1. amorphous HfO2 with 6.7×10¹⁴ F atoms/cm², reaction Hf* + 4 F* + 3 HCl(g) → Hf vacancy + HfFCl3(g) + 3 HF(g) at a top Hf atom (originally bonded to 5 F and 1 O), 1.19 nm² cell: HSE06-D3(BJ)//r²SCAN+rVV10 (remark: r2SCAN+rVV10 missed its lab check on which materials etch; one patch of a glass that a learned potential made; the surface is metastable, as it has a lower form) energy of the overall reaction per atom removed 4.35 eV